- Sb_6/TiN(111)-Ti (clean surface, Ti-terminated), lowest heaped or upright form: DFT-PBEsol (remark: the slab's magnetism may be an artefact) shortest Sb-Sb distance within the cluster 2.83 Å, shortest distance to a surface Ti atom 2.63 Å, net Bader charge on the cluster -2.62 e, net Hirshfeld spin moment on the cluster 0.0 μB, adhesion energy against the free cluster frozen in this shape (positive if bound) 13.13 eV
- a 4-atom Sb cluster on Mo(110), lowest heaped or upright form: r²SCAN+rVV10 shortest Sb-Sb distance within the cluster 2.63 Å, shortest distance to a surface Mo atom 2.71 Å, net Bader charge on the cluster -0.76 e, net Hirshfeld spin moment on the cluster 0.0 μB, adhesion energy against the free cluster frozen in this shape (positive if bound) 7.96 eV
- 5-atom Sb cluster on α-cristobalite SiO2(101) at 4.9 F nm⁻², lowest heaped or upright form: r²SCAN+rVV10 shortest Sb-Sb distance within the cluster 2.80 Å, shortest distance to a surface F atom 3.38 Å, net Bader charge on the cluster 0.10 e, net Hirshfeld spin moment on the cluster 1.0 μB, adhesion energy against the free cluster frozen in this shape (positive if bound) 0.53 eV
- cluster of 5 Sb atoms on Ta(110), lowest flat-lying form: r²SCAN+rVV10 shortest Sb-Sb distance within the cluster 3.07 Å, shortest distance to a surface Ta atom 2.77 Å, net Bader charge on the cluster -2.52 e, net Hirshfeld spin moment on the cluster 0.0 μB, adhesion energy against the free cluster frozen in this shape (positive if bound) 18.08 eV
- a 4-atom Sb cluster on graphene, lowest flat-lying form: r²SCAN+rVV10 shortest Sb-Sb distance within the cluster 2.77 Å, shortest distance to a surface C atom 3.54 Å, net Bader charge on the cluster 0.05 e, net Hirshfeld spin moment on the cluster 0.0 μB, adhesion energy against the free cluster frozen in this shape (positive if bound) 0.57 eV
- 5-atom Sb nanocluster on adsorbate-free beta-Mo2N(001), lowest heaped or upright form: DFT-PBEsol shortest Sb-Sb distance within the cluster 2.76 Å, shortest distance to a surface Mo atom 2.77 Å, net Bader charge on the cluster -0.75 e, net Hirshfeld spin moment on the cluster 0.0 μB, adhesion energy against the free cluster frozen in this shape (positive if bound) 11.34 eV
- Sb_2 on monolayer h-BN, lowest flat-lying form: r²SCAN+rVV10 shortest Sb-Sb distance within the cluster 2.48 Å, shortest distance to a surface N atom 3.63 Å, net Bader charge on the cluster 0.03 e, net Hirshfeld spin moment on the cluster 0.0 μB, adhesion energy against the free cluster frozen in this shape (positive if bound) 0.32 eV
- Sb6/H-Si(111), with one H on every top Si atom, lowest heaped or upright form: r²SCAN+rVV10 shortest Sb-Sb distance within the cluster 2.85 Å, shortest distance to a surface H atom 2.91 Å, net Bader charge on the cluster 0.07 e, net Hirshfeld spin moment on the cluster 0.0 μB, adhesion energy against the free cluster frozen in this shape (positive if bound) 0.61 eV
- Sb_2 on single-layer WS2, lowest flat-lying form: r²SCAN+rVV10 shortest Sb-Sb distance within the cluster 2.49 Å, shortest distance to a surface S atom 3.65 Å, net Bader charge on the cluster 0.07 e, net Hirshfeld spin moment on the cluster 0.0 μB, adhesion energy against the free cluster frozen in this shape (positive if bound) 0.33 eV
- Sb_5 on single-layer MoS2, lowest flat-lying form: r²SCAN+rVV10 shortest Sb-Sb distance within the cluster 2.67 Å, shortest distance to a surface S atom 3.48 Å, net Bader charge on the cluster 0.20 e, net Hirshfeld spin moment on the cluster 0.8 μB, adhesion energy against the free cluster frozen in this shape (positive if bound) 0.92 eV
- Sb_6 supported on bare W2N(001) with the tetragonal β-Mo2N structure, lowest flat-lying form: DFT-PBEsol (remark: the surface is metastable, as it has a lower form) shortest Sb-Sb distance within the cluster 2.80 Å, shortest distance to a surface W atom 2.81 Å, net Bader charge on the cluster -1.06 e, net Hirshfeld spin moment on the cluster 0.0 μB, adhesion energy against the free cluster frozen in this shape (positive if bound) 22.02 eV
- 6-atom Sb cluster on bare distorted cubic TaN(100), lowest heaped or upright form: DFT-PBEsol (remark: a soft, vacancy-free slab, unlike the real crystal) shortest Sb-Sb distance within the cluster 2.82 Å, shortest distance to a surface N atom 2.68 Å, net Bader charge on the cluster -1.09 e, net Hirshfeld spin moment on the cluster 0.0 μB, adhesion energy against the free cluster frozen in this shape (positive if bound) 8.39 eV